Calculated properties

crystal & space group & system & functional & remark & result \\
\hline
perovskite-phase CdSnO$_3$ & - & Pnma phase, no external stress, a ≤ b ≤ c in pseudocubic notation & PBEsol on r²SCAN+rVV10 geometries & not checked against measurements & ⟨Z*$_{aa}$⟩ of O -2.27 e; average Born effective charge of O along the b axis -2.27 e; ⟨Z*$_{cc}$⟩ of O -2.25 e \\
bare Cu(111) & - & reaction Ru(EtCp)2 → C14H17Ru* + H* (by C-H scission; Ru(EtCp)2 = bis(ethylcyclopentadienyl)ruthenium) at a full inhibitor layer of 2,2,6,6-tetramethyl-3,5-heptanedione (enol) (bound by Hthd → C11H19O2* + ½ H2; 1.3 per nm²), less one molecule per cell,, 1.48 nm² cell, gas at 10 Pa & transition-state theory on optB88-vdW//r²SCAN+rVV10 & not checked against measurements; an unconfirmed saddle; no path to this product was searched; the inhibitors move aside, over an unknown barrier; with estimated vibrations & log10(k_−1/s⁻¹) for the reverse step at 250 °C 1.7 \\
H/Si(100)-(2×1) at 1 ML coverage (one H on each dimerized Si) & - & band of the bend of CH bonded to two C and Hf (the 6th highest in wavenumber of 6 such; 3 modes per cell) at the reacting site after the step Si-H* + HfCp(NMe2)3 → Si-Hf(C5H5)(NMe2)2* + HNMe2, supercell cross-section 1.2 nm² & rev-vdW-DF2 & not checked against measurements; the product may have lower forms & infrared intensity I$_⊥$ (per cell, field perpendicular to the surface plane) 18 km/mol \\
an isolated pair of neutral B and Tc atoms & - & lowest electronic state found, relative to the separate atoms & scalar-relativistic Hartree-Fock & not checked against measurements & potential energy of interaction with the atoms 0.4 Å apart 875.1 eV; potential energy of interaction with the atoms 0.45 Å apart 631.9 eV; potential energy of interaction with the atoms 0.5 Å apart 468.1 eV; potential energy of interaction with the atoms 0.6 Å apart 271.5 eV; potential energy of interaction with the atoms 0.7 Å apart 161.8 eV; potential energy of interaction with the atoms 0.8 Å apart 96.55 eV \\
a-InGaZnO (In:Ga:Zn = 1:3:6) & - & Zn atom (bonded to 3 O; to 4 O without the defect; 2.36 Å from the defect) at interstitial H (charge -1; as a hydroxyl; nearest metals Ga at 2.3 Å, Zn at 2.4 Å, Zn at 2.5 Å, Zn at 2.6 Å and Zn at 2.6 Å) & r2SCAN meta-GGA & such values missed their lab check; a learned potential made the glass; metals trap two of the electrons, and in HSE06 such forms are almost never as stable as charge +1; includes a lasting rearrangement of the glass & C_Q (e²qQ/h) of ⁶⁷Zn 10.1 MHz; asymmetry parameter η of the electric field gradient tensor 0.30 \\
the reaction CH3N(CH)CH2* → CH3N(CH)CH* + H* on Mo(110) & - & - & optB88-vdW//rev-vdW-DF2 & not checked against measurements & ΔE$_{rxn}$ (species adsorbed separately) -0.34 eV \\
gas-phase reaction Ti(vinyl)Cl3 → TiCl3 + vinyl & - & - & PBE0-D3(BJ) & not checked against measurements & bond dissociation enthalpy at 298 K 240.1 kJ mol⁻¹; molar reaction entropy Δ_rS_m at 298 K and 1 bar 165 J/(mol K) \\
gaseous C9H27ClSi4 (SMILES C[Si](C)(C)[Si](Cl)([Si](C)(C)C)[Si](C)(C)C) & - & from the crystal with space group Pa-3, 8 formula units per primitive cell & rev-vdW-DF2 & - & μ 2.21 D; average Si-Cl bond distance 2.132 Å; average Si-C bond distance 1.888 Å; mean Si-Si bond length 2.358 Å \\
SiO$_2$ on Si$_{0.75}$Ge$_{0.25}$(110) biaxially strained to the Si lattice constant & - & Si atom (bonded to 3 Si at 2.33 to 2.37 Å; 2.3 Å from the defect's centre; 2.6 Å into the Si0.75Ge0.25 from the interface) at a Si vacancy (charge -2; 4.5 Å into the Si0.75Ge0.25 from the interface) in a stack & PBEsol ΔSCF on HSE06 geometries & atoms' shifts narrowly missed their lab check; one small model of the interface; the frozen core made Si's shifts 12% too large in test molecules & Si 2p CLS vs. the mean BE in the defect-free Si$_{0.75}$Ge$_{0.25}$ interior -1.28 eV; initial-state (IS) core-level shift ΔE$_{IS}$ of Si 2p, with the mean binding energy inside the defect-free Si$_{0.75}$Ge$_{0.25}$ taken as zero -1.23 eV; screening part of ΔBE(Si 2p) vs. avg. BE inside defect-free Si$_{0.75}$Ge$_{0.25}$ -0.05 eV \\
Co(Me-amd)2 adsorbed on Co(0001) & - & Me-amd: N,N'-dimethylacetamidinate & r²SCAN+rVV10//rev-vdW-DF2 & the same calculation in rev-vdW-DF2 missed its lab check on binding energies; its magnetic state may differ from rev-vdW-DF2's; may be bound too weakly, as this method favours another spin & harmonic Gibbs free energy of adsorption at 10 Pa and 200 °C -1.51 eV; harmonic Gibbs free energy of adsorption at 10 Pa and 300 °C -1.08 eV; harmonic Gibbs free energy of adsorption at 10 Pa and 400 °C -0.66 eV \\
β-Si3N4 & P63/m & P on Si's site, net spin 1 μB at charge 0 and 0 μB at charge -1, in a metastable form at charge 0 & DD-r²SCAN & one charge is never the lowest (negative U); it has rearranged away from the named sites; one vibration describes it poorly; other motions may carry the capture; such barriers missed their lab check, and real ones can be far lower & electron capture barrier from Marcus theory (initial charge state 0) 0.03 eV \\
SiOCH model surface of methylated a-SiO$_2$ (2.8 Si-CH$_3$/nm², 1.4 OH/nm²) & - & reaction O-H* + Ru(PhEt)(Et-chd) → O-Ru(PhEt)(Et-chd·H)* (Ru(PhEt)(Et-chd) = (1-ethyl-1,4-cyclohexadiene)(ethylbenzene)ruthenium), in-plane cell area 1.45 nm², pressure of the gas 10 Pa & transition-state theory on rev-vdW-DF2//r²SCAN+rVV10 & this method missed its lab check on sticking probabilities; a lower path may exist; one patch of a glass that a learned potential made; the product can fall back, so it assumes a further step that takes 1 s; the slab may have a lower form; with estimated vibrations & log10 of the site-normalized net reaction rate in s⁻¹ at 150 °C, with competing channels neglected -12.3; log10 of the site-normalized net reaction rate in s⁻¹ at 250 °C, with competing channels neglected -13.1; log10 of the site-normalized net reaction rate in s⁻¹ at 350 °C, with competing channels neglected -13.5; log10 of the site-normalized net reaction rate in s⁻¹ at 450 °C, with competing channels neglected -13.9 \\
a free-standing (101) film of 8 cation layers cut from polar orthorhombic (Pca21) ZrO2 & - & polar axis c, with 1 NH3 taken up on each face per 37 Å² cell & r²SCAN+rVV10 & not checked against measurements; it may have no barrier to the lower form; only metastable & average bond length in cation layer 7 from the positive polar surface 2.129 Å; average bond length in cation layer 8 from the positive polar surface 2.102 Å \\
elementary step *SiHOC(CH$_3$)(CHC(CH$_3$)(O)) → *acac + *SiH over IrSi(011) (Si-terminated, cell with b < a < c) & - & acac: acetylacetonate & optB88-vdW//rev-vdW-DF2 & the same calculation in rev-vdW-DF2 missed its lab check; a much lower path may exist & intrinsic activation energy of the surface step, from the adsorbed reactant 1.27 eV \\
gas-phase elimination of an atomic bromine anion from RuBr$_3$⁻ to leave RuBr$_2$ & - & - & ωB97M-V//ωB97X-D3(BJ) & not checked against measurements & D(0 K) 2.49 eV \\
gas-phase reaction Zr(MeCp)2Me(OMe) + H2O → Zr(MeCp)Me(OH)(OMe) + MeCpH & - & - & CCSD(T)//PBE0-D3(BJ) & not checked against measurements & reaction enthalpy at 298 K 31.8 kJ mol⁻¹ \\
aqueous B-N scission with HF$_2$⁻ as the etching species (B(OH)$_2$-NHSiH$_3$ cluster for SiBN) & - & 3 extra explicit H2O, [etchant] = 1 M, associative pathway & ωB97M-V/SMD//B3LYP-D4 & this method missed its lab check & product-complex free energy at 25 °C, referenced to the free reactants 8.5 kJ mol⁻¹ \\
the third transition state in the aqueous cleavage of the Ge-Ge bond of Ge(GeH3)(OH)2-GeH3 (a cluster model of germanium) by OH⁻ & - & 3 further explicit waters, etchant at 1 mol/L, associative path; at this point: H transfer & B3LYP-D4/C-PCM & - & length of the Ge–Ge bond to the leaving group 4.252 Å; unsigned wavenumber of the imaginary mode 1368 cm⁻¹ \\
wurtzite GaN with Mg on 12.5% of the cation sites and compensating vacancies on 4.17% of the N sites & - & 0 GPa, one Ga$_{42}$Mg$_6$N$_{46}$ quasirandom supercell, spatially uniform +P to −P switching through P6_3/mmc & DFT-LDA & not checked against measurements & transition-state energy for polarization switching, relative to the initial polar state 353.4 meV per formula unit; energy difference between the reversed and initial states at fixed dopant positions 8.7 meV per formula unit \\
T-phase (P42/nmc) Hf$_{0.5}$Zr$_{0.5}$O$_2$ (110) film with 6 layers of metal ions and vacuum on both sides & - & 2 H$_2$O adsorbed on each side of the slab per 26 Å² cell, Hf and Zr on alternating planes, indexed to a 3.6 × 3.6 × 5.2 Å bulk cell & r²SCAN+rVV10 & not checked against measurements; it may have no barrier to the lower form; only metastable & mean bond distance from surface O to its 4 nearest-neighbor cations 2.23 Å; mean Bader charge q$_B$ of μ_4-O at the surface -1.33 e; mean bond distance from surface OH to its 2 neighbouring cations 2.22 Å; Bader group charge averaged over surface OH species with 2-fold cation coordination -0.68 e \\
unsaturated Ga bond with As_2O back-bonds near the interface of Al$_2$O$_3$ on cation-terminated In$_{0.5}$Ga$_{0.5}$As(001) & - & 0.5 Å into the In0.5Ga0.5As from interface 1, the upper cation-terminated (001) face of In0.5Ga0.5As against Al2O3, total charge +1, reaction: Ga-H + H in a bond of the channel → bare Ga + H2 & HSE06 hybrid DFT & one path at one site in one model; the bonds that change differ from those named; the reactants have a lower arrangement; not checked against measurements & forward activation energy 0.80 eV \\
polar Pca2₁ phase of HfO$_2$ with 12.5 cat.% Ga and 12.5 cat.% Nb & - & fully relaxed Hf$_{24}$Ga$_4$Nb$_4$O$_{64}$ supercell, one special quasi-random structure & HSE06 on r²SCAN+rVV10 geometries & not checked against measurements & computed E$_{gap}$ (counting any defect levels) 4.53 eV \\
gas-phase reaction Al(CH3)3 + cyclo[NHSiH2NHSiH2] → Al(cyclo[NSiH2NHSiH2])(CH3)2 + CH4 & - & second reactant: a molecular model of a silazane ring of two Si; surface modeled: silicon nitride & ωB97M-V//ωB97X-D3(BJ) & not checked against measurements; a structure keeps a stray imaginary mode & enthalpy of reaction at 298 K -122.4 kJ mol⁻¹; Δ$_r$G(100 °C, 1 bar) -111.5 kJ mol⁻¹; Δ$_r$G(200 °C, 1 bar) -107.8 kJ mol⁻¹; Δ$_r$G(300 °C, 1 bar) -103.8 kJ mol⁻¹; Δ$_r$G(400 °C, 1 bar) -99.6 kJ mol⁻¹ \\
amorphous In-Ga-Zn oxide (In:Ga:Zn = 4:2:3) & - & In atom (with a share of the trapped electrons; neighbours O at 2.17, 2.25, 2.28 and 2.53 Å; nearest metal In at 3.10 Å; 3.25 Å from the defect) at an O vacancy (charge 0; the missing O was bonded to 2 In and 2 Zn; nearest metals In at 2.1 Å, Zn at 2.1 Å, Zn at 2.6 Å, In at 3.2 Å and In at 3.5 Å) & r²SCAN ΔSCF & not checked against measurements; a learned potential made the glass; it may ionize in a larger cell; includes a lasting rearrangement of the glass & XPS chemical shift ΔE$_b$ of the In 3d level relative to its mean in the defect-free film -0.28 eV \\
one additional F atom incorporated in an amorphous TiSi matrix & - & in one cell, at the highest saddle of the easiest endless path, with nearby atoms Si 1.93, Ti 2.13, Ti 2.37, Ti 2.54 Å away & r2SCAN meta-GGA & a learned potential made the glass & imaginary vibrational frequency of F in the fixed host (lowest of three modes) 129 cm⁻¹; rigid-host ν$_{vib}$(F) for the middle of the three modes 216 cm⁻¹; wavenumber of the highest of three localised fluorine modes in a rigid host 281 cm⁻¹ \\
gas-phase dissociative ionization e⁻ + Ru(MeCp)(dmpd) → Ru(MeCp)⁺ + dmpd + 2 e⁻ & - & dmpd: 2,4-dimethylpentadienyl & ωB97M-V//ωB97X-D3(BJ) & not checked against measurements & 0 K thermochemical threshold energy 10.68 eV \\
the aqueous half-reaction [Ru(SO4)(H2O)5]⁺ + e⁻ ⇌ [Ru(SO4)(H2O)5] & - & ligand, in any protonation state: sulfate & PBE0-D3(BJ)/SMD//B3LYP-D4 with no outer waters and a literature proton hydration energy & the same calculation in ωB97M-V/SMD missed its lab check; the method's mean absolute error on like measurements is 0.38 V; a structure keeps a stray imaginary mode & standard redox potential (vs. SHE) 0.22 V \\
dissociative attachment of a free electron to WF$_5$(NCO) (gas phase, products WF$_4$(NCO)⁻ and F) & - & - & PBE0-D3(BJ)//ωB97X-D3(BJ) & not checked against measurements & 0 K thermochemical threshold energy 2.27 eV \\
elementary step SiCl$_2$CH$_3$* + * → CH$_3$* + SiCl$_2$* on Ru(0001) & - & - & harmonic transition-state theory on RPBE//rev-vdW-DF2 & - & log10(k$_1$/s⁻¹), forward step, T = 200 °C 4.6; log10(k$_1$/s⁻¹), forward step, T = 300 °C 5.9; log10(k$_1$/s⁻¹), forward step, T = 400 °C 6.9; base-10 logarithm of the per-site reverse rate constant in s⁻¹ at 300 °C and unit coverages 5.7 \\
electron-induced loss of a singly charged chlorine cation from gas-phase Al(CF$_3$)Cl leaving neutral Al(CF$_3$) and 2 free electrons & - & - & B2GP-PLYP-D3(BJ)//ωB97X-D3(BJ) & not checked against measurements & 0 K thermochemical threshold energy 16.28 eV \\
isolated neutral Na–Ca atom pair & - & collision: head-on, energy: CM frame, electronic state: lowest found & scalar-relativistic ωB97M-V & not checked against measurements & distance of closest approach at 1 eV 2.499 Å; distance of closest approach at 3 eV 2.040 Å; distance of closest approach at 10 eV 1.538 Å; distance of closest approach at 30 eV 1.211 Å; distance of closest approach at 100 eV 0.864 Å; distance of closest approach at 300 eV 0.610 Å \\
m-HfO$_2$(001) on a-SiO$_2$ & - & O atom (bonded to 2 Hf at 1.91 to 1.99 Å with an angle of 158°; 2.6 Å from the defect's centre; 0.6 Å into the monoclinic HfO2 from the interface) at an O vacancy with added 2 H (charge -2; 1.2 Å into the monoclinic HfO2 from the interface) in a stack & HSE06 hybrid DFT & one small model of the interface & oxygen partial atomic charge (IAO scheme, ground state) -0.70 e \\